DFT results

Crystal & Space group & System & Method & Remark & Surface energy σ [J/m2] \\
\hline
SrSiTeO6 & P312 & (10-11) surface & r2SCAN+rVV10 & may be polar & 1.24 \\
MgNi4Zn8 & I4/mmm & (100) surface, no spin & r²SCAN & - & 1.35 \\
orthorhombic BaBi$_2$Nb$_2$O$_9$(310) slab & Cmc2$_1$ & - & r²SCAN & - & 0.95 \\
trigonal AlCo$_2$Sn$_2$(0001) slab & P$\bar{3}$m1 & spin-paired calculation & r²SCAN & - & 0.78 \\